DFT results

We ran DFT (r2SCAN) on the (0001) surface of NaZr2N3 [P-3m1] (remark: may be polar) and found that its surface energy is 1.98 J/m². We ran DFT (r2SCAN) on tetragonal Ni9SiTe2(116) [#139] (non-spin-polarized) and found that its workfunction is 4.69 eV. We ran DFT (r2SCAN) on orthorhombic HfScTlSe4 [#62] and found that its compression modulus is 50 GPa. When ZnO(10-10) (on: cation) is calculated with DFT (r2SCAN), the adsorption energy E_ads of H2O on a surface metal or metalloid cation is -1.12 eV, the adsorption energy E_ads of NH3 on a surface metal or metalloid cation is -1.18 eV and the cation-site adsorption energy of H2O relative to that of NH3 is 0.06 eV. When L21 GaHfNi2 is calculated with DFT (r2SCAN), the formation energy per atom is -0.55 eV/atom. We ran DFT (r2SCAN) on U4Hf5P10 [P-1] and found that its magnetic moment per atom is 0.00 μB per atom. When rock-salt SrS (start: r²SCAN) is calculated with GW (G₀W₀@r2SCAN), the calculated band gap is 4.38 eV. Experimentally, it has a band gap of 4.1 eV (298 K). When triclinic In3AsSe6 [#2] is calculated with r2SCAN+rVV10, the modulus of rigidity (G) is 11 GPa and the elastic modulus is 28 GPa. We ran DFT (r2SCAN) on trigonal Zr2NaCS2 [#164] and found that its formation energy per atom is -1.55 eV/atom. We ran r2SCAN+rVV10 on In2TeO6 [P321] and found that its magnetic moment per atom is 0.00 μB per atom. When orthorhombic Ti11CuO24 [#71] is calculated with r2SCAN+U, the maximum atomic magnetic moment μ_max is 0.89 μ_B, the μ_0M is 0.00 T, the absolute spin polarisation at the Fermi level is 0.00 % and the energy of the lowest non-ferromagnetic order relative to the ferromagnetic state is -37 meV per magnetic atom. When triclinic ReMo6Nb11O48 [#1] is calculated with hybrid DFT (HSE06), the calculated band gap with SOC is 1.23 eV, the calculated density is 4.61 g/cc and the decomposition energy (negative if stable) is 21 meV per atom. We ran DFT (r2SCAN) on tetragonal Zn2Ba4O [#139] and found that its magnetic moment per atom is 0.00 μB per atom. We ran r2SCAN+rVV10 on rhombohedral InCdAsTe [#160] and found that its compression modulus is 50 GPa. We ran r2SCAN+U on monoclinic Mn2Mg3O6 [#12] and found that its volume per atom is 10.3 A^3/atom. When monoclinic Zn2Cd2PSe2Br [#7] is calculated with r2SCAN+rVV10, the formation energy per atom is -0.63 eV/atom. When KSiON [P212121] is calculated with DFT (r2SCAN), the volume per atom is 13.5 A^3/atom. When rhombohedral Hf3ScCsN5(0001) [#160] is calculated with r2SCAN+rVV10, the surface energy is 0.21 J/m². We ran hybrid DFT (HSE06) on monoclinic WTi5O13 [#10] and found that its calculated band gap is 2.53 eV. When the (001) surface of Nb3Cu2Tl2 [P4/mmm] (slab: large) is calculated with RPBE, the E_ads(H) from RPBE is -0.17 eV. We ran r2SCAN+rVV10 on triclinic SnGdI8O23Cl [#1] (remark: the magnetic order is undecided) and found that its maximum atomic magnetic moment μ_max is 6.83 μ_B, its μ_0M is 0.15 T and its energy of the lowest non-ferromagnetic order relative to the ferromagnetic state is 0.0 meV per magnetic atom. We ran DFT (r2SCAN) on orthorhombic NiScEr(001) [#26] (non-spin-polarized) and found that its surface energy is 1.33 J/m². We ran DFT (r2SCAN) on triclinic Ru3Sn11Co5Te13 [#2] (slab: large) and found that its meta-GGA (r2SCAN) adsorption energy for *F is -0.85 eV. When LuCdAsSe [P3m1] is calculated with r2SCAN+rVV10, the magnetic moment per atom is 0.00 μB per atom.